Calculations on the reaction Ni(dmap)* → Ni(CH3N(CH3)CH2C(CH3)O)* + H* on Al-terminated NiAl(100) (dmap: 1-dimethylamino-2-propoxide) with RPBE//rev-vdW-DF2 (remark: this method puts whole depositions too far uphill) yield a reaction energy (each species adsorbed separately) of 0.34 eV.
Calculations on the reaction O-Zr(C5H5)(NMe2)2* + H2O → O-Zr(C5H5)(NMe2)(OH)* + HNMe2 (co-reactant's ligand exchange; following O-H* + ZrCp(NMe2)3 → O-Zr(C5H5)(NMe2)2* + HNMe2; the grafted Zr is bonded to one O of the surface; one surface proton has also moved) on amorphous Ta2O5 surface with an OH density of 4.7 nm⁻² (1.27 nm² cell) with ωB97M-V//r²SCAN+rVV10 (remark: not checked against measurements; one patch of a glass that a learned potential made; other bonds change too; the starting surface has a lower form) yield a reaction energy (from the separated reactants to the separated products) of -1.79 eV, a reaction energy (from the separated reactants to the adsorbed products, before desorption) of -2.47 eV and a desorption energy of the gaseous product of 0.68 eV.
Calculations on the reaction CuH* → Cu* + H* on Al/Cu-terminated θ-CuAl2(101) with rev-vdW-DF2 (remark: this method puts whole depositions too far uphill) yield a reaction energy (each species adsorbed separately) of -0.14 eV.
With rev-vdW-DF2, we obtain for the reaction SiH2I2* → SiHI2* + H* on Si-terminated Mo3Si(110) precovered with 3.0 CO per nm² (1.35 nm² cell) (remark: not checked against measurements; it may split as it lands) a reaction energy (each species adsorbed separately) of -0.32 eV.
Calculations on the decomposition of AlH(CH3)2* to Al(CH3)2* + H* over Al/Rh-terminated RhAl(110) in the presence of coadsorbed CH3 (7.9 nm⁻²) (1.01 nm² cell) with r²SCAN+rVV10//rev-vdW-DF2 (remark: this method puts whole depositions too far uphill) yield a reaction energy (each species adsorbed separately) of -0.90 eV.
With PBE0-D3(BJ) on r²SCAN+rVV10 geometries, we obtain for the reaction Si-H + HBr → Si-Br + H2 of one molecule with one Si-H bond in amorphous hydrogenated silicon-rich nitride (SiN:H) with 13 atomic percent hydrogen (simulation cell Si52N56H16) (lowest found in a search over such bonds) (remark: the same calculation in r2SCAN+rVV10 missed its lab check on reaction energies; the glass is a bond-switching model) a reaction energy (from the free gas and the empty glass, with the by-product removed to the gas, negative if favourable) of -1.40 eV.
With RPBE//rev-vdW-DF2, we obtain for the reaction ScBr* → Sc* + Br* on Sc/Si-terminated ScSi(010) (axes c < a < b) (remark: this method puts whole depositions too far uphill) a reaction energy (each species adsorbed separately) of 0.49 eV.
Calculations on the reaction Al(CH3)2* → AlCH3* + CH3* (decomposition of an adsorbed fragment; the group's CH3 moves to a surface Ga atom that is bonded to its site, and its Al atom bonds to a surface Ga atom that is bonded to its site) at two bonded surface atoms (Ga-CH3 and Sb-Al(CH3)2) on otherwise bare GaSb(110) (1.58 nm² cell) with RPBE//r²SCAN+rVV10 (remark: not checked against measurements; the surface rearranged as it relaxed) yield a reaction energy of 0.32 eV and a reaction energy (to the product, at the best site found) of 0.29 eV.